First-principles data

PBE+D3(BJ) predicts that a sheet of Sc2SeTe2 (two layers, parallel, Te over Sc) (remark: doubtful) has an electron affinity of 4.85 eV.
HSEsol gives a sheet of MgCl2 (two layers, parallel, Cl over Cl) an electron affinity of 2.01 eV.
LAK gives a free-standing 2D crystal of Bi2Se2Te an electron affinity of 4.42 eV.
rev-vdW-DF2 gives a free-standing 2D crystal of PbSb2Te4 (two layers, parallel, Te over a deeper Te) an electron affinity of 4.57 eV.
PBE gives a free-standing 2D crystal of MoTe2 (two layers, turned 180°, Te over Te) an electron affinity of 3.75 eV.
HSE06 predicts that a free-standing 2D crystal of ZrS2 has an electron affinity of 5.14 eV.
r2SCAN+rVV10 gives a free-standing 2D crystal of CrPCl (two layers, parallel, P over Cl) (remark: doubtful: the smearing may have much effect on the result) an electron affinity of 6.71 eV.
HSE06 predicts that a sheet of WS2 (two layers, turned 180°, S over a hollow) has an electron affinity of 3.83 eV.